Calculations on YMn3Al4O12 (Im-3) (at 300 K) with r2SCAN+U yield a frequency ω at which the normalized cumulative κ$_L$ of 100 nm grains reaches 50% of 136 cm-1 and a frequency ω at which the normalized cumulative κ$_L$ of 100 nm grains reaches 90% of 453 cm-1.

With r2SCAN with spin–orbit coupling, we obtain for intermetallic MoFeNiRh (I$\bar{4}$m2, tetragonal) a local orbital moment on Mo for spin quantisation along the c axis of 0.016 μB, a local orbital moment on Ni for spin quantisation along the c axis of 0.007 μB, a local orbital moment on Rh for spin quantisation along the c axis of 0.010 μB, a m$_{orb}$(Mo) for M ∥ a of 0.004 μB and a m$_{orb}$(Fe) for M ∥ a of 0.053 μB.